a (0001)-oriented N6 O3 Zr8 surface (#166) was studied in r2SCAN, where its γ_surf equals 0.11 J/m2. Ge3 Nb5 Ni1 (#193) was studied in r2SCAN (remark: the magnetic order is undecided), where its maximum atomic magnetic moment μ_max equals 0.41 Bohr magnetons, its spontaneous magnetization equals 0.05 T, its magnitude of the spin polarization at the Fermi level equals 10 % and its energy gain of the FM state over the most stable alternative spin configuration equals 1 meV per magnetic atom.